Calculated properties

At the ωB97M-V with measured sublimation enthalpies level, the reaction 2 MoOCl3(g) + 2/3 B2H6(g) → Mo(s) + MoO2Cl2(g) + 4/3 BCl3(g) + 2 H2(g) (remark: this method missed its lab check) shows a ΔH_r at 298 K of -2.52 eV.
According to ωB97M(2) with measured sublimation enthalpies and rev-vdW-DF2's formation energy of the solid, the reaction Cu(hfac)(vtms)(g) + 3 Al(CH3)3(g) → CuAl2(s) + Al(hfac)(CH3)2(g) + vtms(g) + 7/8 CH3CCH(g) + 35/8 CH4(g) (hfac: hexafluoroacetylacetonate, vtms: vinyltrimethylsilane, SiC5H12) (remark: the same calculation in ωB97M-V missed its lab check) has a ΔH_r at 298 K of -2.36 eV.
According to ωB97M-V with measured sublimation enthalpies, the reaction Ru(EtCp)2(g) + 1/3 CH3CH(CH3)OH(g) → Ru(s) + 1/3 CH3C(CH3)O(g) + 14/3 CH3CCH(g) (remark: this method missed its lab check) has a ΔH_r at 298 K of 8.01 eV.
According to ωB97M(2) with measured sublimation enthalpies, the reaction Rh(acac)3(g) + 9 O2(g) → Rh(s) + 9 CO2(g) + 6 CO(g) + 21/2 H2(g) (acac: acetylacetonate) (remark: the same calculation in ωB97M-V missed its lab check) has a ΔH_r at 298 K of -31.40 eV.